Simulation summary

crystal	space group	system	method	Q_Bader(Si), lowest-energy state [e]	μ(Si) in the lowest-energy state [μB]	ΔV_rel (ground state) [Å^3]	shortest Si–C interatomic distance in the most stable configuration [Å]	shortest Si–Mo interatomic distance in the most stable configuration [Å]
Mo2C	Pbcn	silicon interstitial migration, setting with a shortest and b longest	r²SCAN	0.46	0	13.7	2.02	2.29